Computed values

compound  space group  functional  mean density of states in a window of roughly ±0.4 eV centred on EF [states/eV per atom]
HfMoGe  P31m  GGA-PBEsol  0.871